Simulation summary

amorphous HfO2 with 6.7 F per nm², methoxo(methyl)bis(methylcyclopentadienyl)hafnium adsorbed, 1.19 nm² cell by transition-state theory on ωB97M-V//r2SCAN+rVV10 (remark: not checked against measurements; one patch of a glass that a learned potential made; the slab has a lower form) -> activation energy for molecular desorption from the Arrhenius equation at 250 °C 2.06 eV, log10 of the molecular desorption rate constant in s⁻¹ at 150 °C -4.0, log10 of the molecular desorption rate constant in s⁻¹ at 250 °C 0.7, log10 of the molecular desorption rate constant in s⁻¹ at 350 °C 3.9, log10 of the molecular desorption rate constant in s⁻¹ at 450 °C 6.2
dehydrated amorphous SiO2 with 1.4 free OH groups per nm² and strained, exposed Si atoms, tricarbonyl(trimethylenemethane)ruthenium adsorbed on a full inhibitor layer of butanethiol (bound by BuSH → C4H9S* + H*; 0.7 per nm²), 1.45 nm² cell by transition-state theory on HSE06-D3(BJ)//r2SCAN+rVV10 (remark: not checked against measurements; one patch of a glass that a learned potential made; the slab has a lower form; with estimated vibrations) -> activation energy for molecular desorption from the Arrhenius equation at 250 °C 0.62 eV, log10 of the molecular desorption rate constant in s⁻¹ at 150 °C 10.2, log10 of the molecular desorption rate constant in s⁻¹ at 250 °C 11.6, log10 of the molecular desorption rate constant in s⁻¹ at 350 °C 12.6
clean (110) surface of molybdenum, MoCl5 adsorbed on a full inhibitor layer of hexanethiol (bound by HexSH → C6H13S* + ½ H2; 5.9 per nm²), 1.54 nm² cell by transition-state theory on rev-vdW-DF2//r2SCAN+rVV10 (remark: not checked against measurements; each molecule is taken to wait as the bound ion; the adsorbed precursor is ionized, so this holds only at about one per cell; with estimated vibrations) -> activation energy for molecular desorption from the Arrhenius equation at 400 °C 1.00 eV, log10 of the molecular desorption rate constant in s⁻¹ at 250 °C 7.2, log10 of the molecular desorption rate constant in s⁻¹ at 400 °C 9.4, log10 of the molecular desorption rate constant in s⁻¹ at 550 °C 10.7
amorphous WO3 with 4.1 OH per nm² (a model of tungsten's native oxide), carrying the product of O-H* + Ru(C6H6)(chd) → O-Ru(C6H6)(chd·H)*, H2 adsorbed, 1.46 nm² cell by transition-state theory on optB88-vdW//r2SCAN+rVV10 (remark: not checked against measurements; one patch of a glass that a learned potential made) -> activation energy for molecular desorption from the Arrhenius equation at 250 °C 0.03 eV, log10 of the molecular desorption rate constant in s⁻¹ at 150 °C 11.7, log10 of the molecular desorption rate constant in s⁻¹ at 250 °C 11.8, log10 of the molecular desorption rate constant in s⁻¹ at 350 °C 11.9, log10 of the molecular desorption rate constant in s⁻¹ at 450 °C 11.9
clean (100) surface of TiN, Mo(CO)6 adsorbed on a full inhibitor layer of trimethoxy(phenyl)silane (bound by SiPh(OMe)3 → SiC8H11O2* + CH3O*; 1.1 per nm²), less one molecule per cell,, 1.78 nm² cell by transition-state theory on rev-vdW-DF2//r2SCAN+rVV10 (remark: not checked against measurements; its electronic state is in doubt; with estimated vibrations) -> activation energy for molecular desorption from the Arrhenius equation at 250 °C 1.44 eV, log10 of the molecular desorption rate constant in s⁻¹ at 150 °C 1.7, log10 of the molecular desorption rate constant in s⁻¹ at 250 °C 5.0, log10 of the molecular desorption rate constant in s⁻¹ at 350 °C 7.2
clean (110) surface of tungsten, MoF6 adsorbed on a full inhibitor layer of butylphosphonic acid (bound by BuPO3H2 → PC4H10O3* + ½ H2; 5.4 per nm²), 1.48 nm² cell by transition-state theory on r2SCAN+rVV10 (remark: not checked against measurements; each molecule is taken to wait as the bound ion; the adsorbed precursor is ionized, so this holds only at about one per cell; with estimated vibrations) -> activation energy for molecular desorption from the Arrhenius equation at 400 °C 1.97 eV, log10 of the pre-exponential factor for molecular desorption in s⁻¹ at 400 °C 15.3, log10 of the molecular desorption rate constant in s⁻¹ at 250 °C -3.7, log10 of the molecular desorption rate constant in s⁻¹ at 400 °C 0.6, log10 of the molecular desorption rate constant in s⁻¹ at 550 °C 3.2
clean (110) surface of copper, MoO2Cl2 adsorbed on a full inhibitor layer of aniline (bound by aniline → C6H6N* + ½ H2; 3.7 per nm²), 1.08 nm² cell by transition-state theory on rev-vdW-DF2//r2SCAN+rVV10 (remark: not checked against measurements; it binds more strongly between the inhibitors; rates may be too high at low temperature; with estimated vibrations) -> activation energy for molecular desorption from the Arrhenius equation at 400 °C 0.45 eV, log10 of the molecular desorption rate constant in s⁻¹ at 250 °C 12.1, log10 of the molecular desorption rate constant in s⁻¹ at 400 °C 13.1
clean (0001) surface of ruthenium, (cyclopentadienyl)tris(dimethylamido)hafnium adsorbed on a full inhibitor layer of benzenethiol (bound by PhSH → C6H5S* + ½ H2; 1.9 per nm²), 1.57 nm² cell by transition-state theory on r2SCAN+rVV10 (remark: not checked against measurements; with estimated vibrations) -> activation energy for molecular desorption from the Arrhenius equation at 250 °C 0.80 eV, log10 of the pre-exponential factor for molecular desorption in s⁻¹ at 250 °C 19.1, log10 of the molecular desorption rate constant in s⁻¹ at 150 °C 9.5, log10 of the molecular desorption rate constant in s⁻¹ at 250 °C 11.4, log10 of the molecular desorption rate constant in s⁻¹ at 350 °C 12.6
amorphous MoO3 with 4.1 OH per nm² (a model of molybdenum's native oxide), bis(ethylbenzene)molybdenum adsorbed, 1.46 nm² cell by transition-state theory on rev-vdW-DF2//r2SCAN+rVV10 (remark: not checked against measurements; one patch of a glass that a learned potential made) -> activation energy for molecular desorption from the Arrhenius equation at 250 °C 2.07 eV, log10 of the molecular desorption rate constant in s⁻¹ at 150 °C -5.8, log10 of the molecular desorption rate constant in s⁻¹ at 250 °C -1.1, log10 of the molecular desorption rate constant in s⁻¹ at 350 °C 2.1, log10 of the molecular desorption rate constant in s⁻¹ at 450 °C 4.4
a-Al2O3 slab with 7.2 surface OH per nm², bis(acetylacetonato)dioxomolybdenum adsorbed on a full inhibitor layer of acetic acid (bound by AcOH + OH* → C2H3O2* + H2O; 5.4 per nm²), less one molecule per cell,, 1.11 nm² cell by transition-state theory on HSE06-D3(BJ)//r2SCAN+rVV10 (remark: not checked against measurements; one patch of a glass that a learned potential made; the reference layer relaxed to a lower form; the slab has a lower form; with estimated vibrations) -> activation energy for molecular desorption from the Arrhenius equation at 250 °C 1.10 eV, log10 of the molecular desorption rate constant in s⁻¹ at 150 °C 5.5, log10 of the molecular desorption rate constant in s⁻¹ at 250 °C 8.0, log10 of the molecular desorption rate constant in s⁻¹ at 350 °C 9.7
hydroxylated rutile SnO2(110), with 4.7 terminal OH and 4.7 bridging OH per nm², tricarbonyl(trimethylenemethane)ruthenium adsorbed, 1.29 nm² cell by transition-state theory on ωB97M-V//r2SCAN+rVV10 (remark: not checked against measurements; sensitive to the slab's thickness) -> activation energy for molecular desorption from the Arrhenius equation at 250 °C 0.46 eV, log10 of the molecular desorption rate constant in s⁻¹ at 150 °C 11.4, log10 of the molecular desorption rate constant in s⁻¹ at 250 °C 12.5
bare TaN(100) (cubic, distorted), tricarbonyl(1,3-cyclohexadiene)ruthenium adsorbed, 1.54 nm² cell by transition-state theory on r2SCAN+rVV10 (remark: not checked against measurements; a structure isn't fully relaxed; the ideal slab's distortion is peculiar to this cell) -> activation energy for molecular desorption from the Arrhenius equation at 250 °C 3.28 eV, log10 of the pre-exponential factor for molecular desorption in s⁻¹ at 250 °C 21.9, log10 of the molecular desorption rate constant in s⁻¹ at 150 °C -17.1, log10 of the molecular desorption rate constant in s⁻¹ at 250 °C -9.6, log10 of the molecular desorption rate constant in s⁻¹ at 350 °C -4.6, log10 of the molecular desorption rate constant in s⁻¹ at 450 °C -1.0
amorphous Si3N4 with 4.3 NH2 and 4.3 NH per nm², carrying the product of N-H* + Ru(acac)2(CO)2 → N-Ru(acac)(CO)2* + Hacac, H2 adsorbed, 2.33 nm² cell by transition-state theory on ωB97M-V//r2SCAN+rVV10 (remark: not checked against measurements; one patch of a glass that a learned potential made; the precursor's own reaction is doubtful; the slab has a lower form) -> activation energy for molecular desorption from the Arrhenius equation at 250 °C 0.52 eV, log10 of the molecular desorption rate constant in s⁻¹ at 150 °C 9.2, log10 of the molecular desorption rate constant in s⁻¹ at 250 °C 10.4, log10 of the molecular desorption rate constant in s⁻¹ at 350 °C 11.2, log10 of the molecular desorption rate constant in s⁻¹ at 450 °C 11.7
wurtzite CoO(0001) with 5.7 bridging OH per nm² (a model of cobalt's native oxide), bis(ethylcyclopentadienyl)ruthenium adsorbed on a full inhibitor layer of butylphosphonic acid (bound by BuPO3H2 → PC4H10O3* + H*; 2.8 per nm²), 1.40 nm² cell by transition-state theory on rev-vdW-DF2//r2SCAN+rVV10 (remark: not checked against measurements; this method nearly closes the oxide's gap; with estimated vibrations) -> activation energy for molecular desorption from the Arrhenius equation at 250 °C 0.76 eV, log10 of the molecular desorption rate constant in s⁻¹ at 150 °C 9.2, log10 of the molecular desorption rate constant in s⁻¹ at 250 °C 10.9, log10 of the molecular desorption rate constant in s⁻¹ at 350 °C 12.1
bare CoSi2(111), ending in a Si-Co-Si trilayer, tetrakis(dimethylamido)hafnium adsorbed on a full inhibitor layer of butanethiol (bound by BuSH → C4H9S* + H*; 3.6 per nm²), less one molecule per cell,, 1.10 nm² cell by transition-state theory on r2SCAN+rVV10 (remark: not checked against measurements; with estimated vibrations) -> activation energy for molecular desorption from the Arrhenius equation at 250 °C 0.96 eV, log10 of the pre-exponential factor for molecular desorption in s⁻¹ at 250 °C 19.1, log10 of the molecular desorption rate constant in s⁻¹ at 150 °C 7.6, log10 of the molecular desorption rate constant in s⁻¹ at 250 °C 9.9, log10 of the molecular desorption rate constant in s⁻¹ at 350 °C 11.3
clean (111) surface of iridium, tetrakis(dimethylamido)hafnium adsorbed on a full inhibitor layer of (dimethylamino)trimethylsilane (bound by SiMe3(NMe2) → SiC5H14N* + ½ H2; 1.9 per nm²), 1.59 nm² cell by transition-state theory on optB88-vdW//r2SCAN+rVV10 (remark: not checked against measurements; with estimated vibrations) -> activation energy for molecular desorption from the Arrhenius equation at 250 °C 0.91 eV, log10 of the molecular desorption rate constant in s⁻¹ at 150 °C 8.2, log10 of the molecular desorption rate constant in s⁻¹ at 250 °C 10.3, log10 of the molecular desorption rate constant in s⁻¹ at 350 °C 11.7